DFT results

r2SCAN run on Rh5Ga4Sn (P4/mmm), 119Sn Mössbauer resonance finished: Sn isomer shift relative to CaSnO3 or SnO2 = 1.59 mm/s, Mössbauer quadrupole splitting of tin = 0.95 mm/s, Sn-site Vzz = -11.4 ×10²¹ V/m², Sn-site field-gradient asymmetry parameter = 0.00
r2SCAN run on KCu2(SO4)2(OH)·H2O (Cm) finished: energy above hull (E_hull) = 0.0 meV per atom, E_coh per atom = 4.12 eV per atom, ρ = 3.42 g/cm³
r2SCAN run on CaIrSiN (P4/nmm), 193Ir Mössbauer resonance finished: δ(Ir) relative to metallic Ir = 0.43 mm/s
r2SCAN run on Ba2SrPoO6 (R-3) finished: magnitude of e²qQ/h at the Sr site = 20.8 MHz, position of the highest-frequency peak in the strontium NQR spectrum = 3.47 MHz, Po-site Vzz = 0.089 ×10²¹ V/m², Po-site field-gradient asymmetry parameter = 0.00, O-site Vzz = 10.5 ×10²¹ V/m², O-site field-gradient asymmetry parameter = 0.13
r2SCAN run on SrHf(PO4)2 (C2/c) finished: effective mass of holes in the b direction = 3.3 mₑ, hole effective mass at 12° from the normal to the ab plane = 7.0 mₑ, hole eff. mass (12° from a) = 23 mₑ
r2SCAN run on LaPtCuIn2 (P4/nmm) finished: ρ = 9.36 g/cm³
r2SCAN shifted to the HSE06 gap run on Mn4Te3Se (P-6m2) finished: calculated onset–gap separation (E_onset − E_gap) = 0.45 eV, direct absorption edge (α = 10 μm⁻¹) = 2.29 eV, optical absorption coefficient for vertical transitions at a wavelength of 589 nm = 3.0 per μm, theoretical maximum power conversion efficiency of a 0.5 μm thick solar cell from direct absorption = 17.3 %
r2SCAN shifted to the HSE06 gap + spin-orbit coupling run on FrPbI2Br (P4/mmm) finished: calculated onset–gap separation (E_onset − E_gap) = 0.20 eV, direct absorption edge (α = 10 μm⁻¹) = 2.00 eV, optical absorption coefficient for vertical transitions at a wavelength of 589 nm = 14 per μm, theoretical maximum power conversion efficiency of a 0.5 μm thick solar cell from direct absorption = 15.9 %